Computed values

| Crystal | Symmetry | System | Functional | Remark | Result |
|---|---|---|---|---|---|
| monoclinic HfO2 | - | vacancy-assisted diffusion of substitutional fluorine on oxygen sites, +3 charge state | RPA+ on r2SCAN's orbitals | The guest and the vacancy have formal charges of one sign, so they may repel, and be kept together only by the definition; this method missed its lab check | ΔE_m for migration in the (1 0 0) plane 1.43 eV |
| zinc-blende TeZn | - | migration of the cobalt interstitial, +1 charge state, unpaired electrons: 2 | RPA+ on HSE06's orbitals | The search reached its limit of time before it had tried every likely hop, so a lower path is likelier than usual; this method missed its lab check | migration energy E_m for 3D transport 0.32 eV |
| β-Ga2O3 | - | migration of the cobalt interstitial, +1 charge state, unpaired electrons: 2 | RPA+ on r2SCAN's orbitals | this method missed its lab check | [0 1 0] migration barrier 0.09 eV |
| θ-Al2O3 | - | vacancy-assisted diffusion of substitutional germanium on aluminum sites, -2 charge state | RPA+ on r2SCAN's orbitals | this method missed its lab check | [0 1 0] migration barrier 3.07 eV |
| zircon-type HfO4Si | - | migration of the fluorine interstitial, -1 charge state | CCSD(T) embedded in RPA+ | In this method r2SCAN's two structures are level within 0.03 eV, so they probably aren't its own minimum and saddle, and its own barrier may be higher; this method missed its lab check | [0 0 1] migration barrier 0.06 eV |
| GaP | - | Mo migration by the interstitial mechanism, zinc-blende, charge 0 | RPA+ on r2SCAN's orbitals | If the spin changes on the way, to 4 unpaired electrons, the barrier in r2SCAN could be as low as 1.72 eV; If the spin changes on the way, to 4 unpaired electrons, the barrier in HSE06 could be as low as 1.74 eV; If the spin changes on the way, to 2 unpaired electrons, the barrier in r2SCAN in the smaller cell could be as low as 2.10 eV | migration energy E_m for 3D transport 2.43 eV |
| β-N4Si3 | - | migration of the sodium interstitial, +1 charge state | HSE06 | - | [0 0 1] migration barrier 0.01 eV |
| monoclinic O2Zr | - | migration of the argon interstitial, neutral | r2SCAN | this method missed its lab check | ΔE_m for migration in the (1 0 0) plane 2.34 eV |
| orthorhombic F3Y | - | migration of the nitrogen interstitial, -3 charge state | HSE06 | r2SCAN's barrier changed by +0.31 eV from the smaller supercell to the larger, so it may not be converged in the cell's size; r2SCAN's value in the smaller cell, where this and the later corrections are taken, differs from the larger cell's by 0.31 eV; this method missed its lab check | [0 0 1] migration barrier 1.58 eV |
| 1T-PtSe2 | P-3m1 | Se migration by the vacancy mechanism, path: the easiest | r2SCAN+rVV10 on a learned potential's paths | - | migration barrier E_m 2.00 eV |
| 3C-CSi | - | migration of the boron interstitial, +1 charge state | r2SCAN | The lowest form's or the saddle's largest moves, in the smaller cell and then in HSE06, add up to over 0.8 Å, so HSE06's value is less sure; this method missed its lab check | migration energy E_m for 3D transport 1.03 eV |
| zinc-blende BN | - | migration of the indium interstitial, +1 charge state | HSE06 | - | migration barrier for 3D percolation 6.42 eV |
| AlAs | F-43m | La migration by the vacancy mechanism, zinc-blende, on Al's site, paired with a vacancy of Al, charge -3 | HSE06 | - | migration barrier for 3D percolation 2.45 eV |
| SnO2 | - | F migration by the vacancy mechanism, rutile, on O's site, paired with a vacancy of O, charge +3 | RPA+ on r2SCAN's orbitals | The guest and the vacancy have formal charges of one sign, so they may repel, and be kept together only by the definition; this method missed its lab check | migration energy E_m for 3D transport 1.48 eV |
| Si2N2O | Cmc21 | P migration by the interstitial mechanism, orthorhombic, charge +1 | HSE06 | - | [0 0 1] migration barrier 0.97 eV |
| fluorite-type CaF2 | - | vacancy-assisted diffusion of substitutional chlorine on fluorine sites, +1 charge state | HSE06 | - | migration barrier for 3D percolation 0.46 eV; max. E_TS over solute jumps 0.19 eV |
| tetragonal O3SrTi | - | vacancy-assisted diffusion of substitutional sulfur on oxygen sites, +2 charge state | r2SCAN | this method missed its lab check | migration energy E_m for 3D transport 0.97 eV |
| AsSTb | No. 62 | sulfur vacancy (V_S) diffusion, path: the easiest | r2SCAN on a learned potential's paths | - | migration barrier E_m 1.55 eV |
| bixbyite In2O3 | - | migration of the ruthenium interstitial, +2 charge state | r2SCAN | At the highest saddle the closed shell isn't the lowest electronic state; If the spin changes on the way, to 2 unpaired electrons, the barrier in r2SCAN could be as low as 2.16 eV; this method missed its lab check | migration energy E_m for 3D transport 2.80 eV |
| Sb4Te3 | No. 166 | migration of the antimony interstitial, path: the easiest | r2SCAN+rVV10 on a learned potential's paths | - | migration barrier E_m 0.50 eV |
| MoS2 | - | N migration by the interstitial mechanism, bulk 2H, charge -1 | RPA+ on HSE06's orbitals | The program warned of gap_may_close; this method missed its lab check | ΔE_m for migration in the (0 0 1) plane 2.56 eV |
| InSe3Si | No. 162 | selenium vacancy (V_Se) diffusion, ion charge: -2, path: the easiest | r2SCAN+rVV10 on a learned potential's paths | - | migration barrier E_m 1.71 eV |
| garnet Al5O12Y3 | - | migration of the bromine interstitial, +1 charge state | r2SCAN | - | migration barrier for 3D percolation 1.01 eV |
| fluorite-type O2Th | - | oxygen vacancy (V_O) diffusion, +2 charge state | RPA+ on HSE06's orbitals | not checked against measurements | hopping barrier ΔE_m for the shortest site-to-site jump (2.80 Å) 0.75 eV |
| AlN | P63mc | Hf migration by the interstitial mechanism, wurtzite, charge +4 | r2SCAN | In r2SCAN a form with the displaced host atom further from the guest, or the host further rearranged, lies up to 0.6 eV below the lowest compact form | ΔE_m for migration in the (0 0 1) plane 1.80 eV; three-dimensional diffusion barrier (upper limit) 2.32 eV |
| InGaAs2 | - | Mg migration by the interstitial mechanism, ordered zinc-blende, charge +2 | RPA+ on HSE06's orbitals | The program warned of gap_may_close | ΔE_m for migration in the (0 0 1) plane 0.87 eV |
| ZnS | F-43m | Ni migration by the interstitial mechanism, zinc-blende, charge 0 | r2SCAN | - | migration barrier for 3D percolation 0.69 eV |
| wurtzite GaN | - | migration of the arsenic interstitial, -1 charge state | HSE06 | In r2SCAN a form with the displaced host atom further from the guest, or the host further rearranged, lies up to 0.3 eV below the lowest compact form; In earlier runs, with structures that HSE06 relaxed itself, its barrier was 1.95 eV, so r2SCAN's may not suit this or the later methods; this method missed its lab check | ΔE_m for migration in the (0 0 1) plane 1.85 eV |
| rutile GeO2 | - | oxygen vacancy (V_O) diffusion, +2 charge state | RPA+ on r2SCAN's orbitals | not checked against measurements | E_m (third-shortest jump, 2.87 Å) 2.89 eV |
| wurtzite OZn | - | vacancy-assisted diffusion of substitutional nitrogen on oxygen sites, +1 charge state | HSE06 | this method missed its lab check | ΔE_m for migration in the (0 0 1) plane 1.59 eV |
| TiO2 | P42/mnm | Na migration by the interstitial mechanism, rutile, charge +1 | HSE06 | - | [0 0 1] migration barrier 0.27 eV |
| ordered zinc-blende Si0.5Ge0.5 | - | migration of the calcium interstitial, +2 charge state | r2SCAN | - | migration energy E_m for 3D transport 1.54 eV |